First-principles data

crystal & space group & theory & Si–neighbour distance averaged over the 3 closest atoms [angstrom] \\
\hline
orthorhombic Sn2KSiP3 & Pmc2_1 & DFT (PBE) & 2.407 \\